DFT results

Calculations on orthorhombic AsGeTe in Pnna with HSE06+D3 yield a net spin moment of 0.0 μB per atom.
Calculations on Fe4Pd3Au in I4/mmm with DFT (r2SCAN) yield a rigidity modulus of 72 GPa and an elastic modulus of 190 GPa.
Calculations on O2Ti-II in Pbcn with r²SCANh (remark: without LO-TO splitting) yield an ω_max(Γ) of 840 cm^-1. Experimentally, O2Ti (rutile, P42/mnm) has a highest zone-centre phonon of 24.78 THz (B2g mode, Raman scattering).
Calculations on rhombohedral As3O6Sb in R3c with DFT (r2SCAN) yield a bulk modulus of 32 GPa.
With r²SCAN+rVV10, we obtain for cooperite (PtS) a mass per unit volume of 10.22 g/cc, an energy relative to competing phases of -100 meV atom⁻¹ and an E_coh of 5.12 eV/atom. Experimentally, it has a density of 10.254 g/cm³ (cooperite, X-ray) and a cohesive energy of 921 kJ/mol (heats of formation).
Calculations on a (11-20)-oriented surface of rhombohedral Bi4CuIr3Rh4Se8SnTe3 in R3 with r²SCAN+rVV10 (remark: may be polar) yield an E_surf of 1.1 J/m².
With AMSET without the carriers' screening of phonons (r²SCAN's bands fitted to HSE06's, with spin-orbit coupling), we obtain for BiInTe in Pnma (temperature: 600, bands: hse06, carriers: electrons, doping: 19) a polar optical phonon (POP) fraction of intrinsic electron scattering at 600 K of 89 %, a polar optical phonon scattering rate of electrons in the pure crystal at 600 K of 37.5 per ps, an AMSET n-type conductivity at 600 K for n = 10¹⁹ cm⁻³ of 244 S/cm and a S (AMSET, n_e = 10¹⁹ cm⁻³, T = 600 K) of -217 μV K⁻¹.
Calculations on tetragonal As4CdHgMg2Zn2 in I41cd with DFT (r2SCAN) yield a mass per unit volume of 5.66 g/cc, an energy relative to competing phases of 59 meV atom⁻¹ and an E_coh of 2.27 eV/atom.